First-principles data

Task: estimate the evGW0 result for P2Cl4 [P21/c].
Answer: computed band gap 4.24 eV

Q: What does r²SCAN give for the (100) surface of InPd4Si [Pnma, #62]?
A: The surface energy is 1.40 J/m2.